Computed values

Compound  Symmetry  Functional  Result
RbNaGe₂As₂  P3m1  HSE06 hybrid DFT  calculated band gap 0.8 eV
KNbS4  C2/c  r2SCAN+rVV10  single-crystal elastic constant C46 0.1 GPa